| Crystal | System | Method | Remark | Result |
|---|---|---|---|---|
| aqueous-phase Si–N bond scission by HF + H$_3$O⁺ in the SiCN model cluster Si(NH$_2$)$_3$-NHCH$_3$ | 3 further explicit waters, etchant at 1 mol/L, its parts already together, associative path | LC-ωPBE-D3(BJ)/SMD//B3LYP-D4 | this method missed its lab check | Gibbs free energy of the reactant complex relative to the separated reactants at 25 °C -61.0 kJ mol⁻¹; activation free energy from the separated reactants to the first transition state (Si–O bond formation) at 25 °C -44.3 kJ mol⁻¹; G$_{rel}$ of the 1st intermediate (adduct, T = 25 °C, referenced to separated reactants) -89.3 kJ mol⁻¹; G$_{rel}$ of the 2nd TS (3 H transfers, T = 25 °C, zero at isolated reactants) -75.9 kJ mol⁻¹; ΔG(separated reactants → adduct Int2) at 25 °C -110.4 kJ mol⁻¹; free energy at 25 °C of the third activated complex (2 hydrogen transfers) with the separated reactants taken as zero -102.8 kJ mol⁻¹ |
| the gas-phase ligand exchange CuI + AlCl3 → CuCl + AlCl2I | - | CCSD(T)//ωB97X-D3(BJ) | not checked against measurements | reaction enthalpy ΔH$_r$ (298 K) 53.1 kJ mol⁻¹ |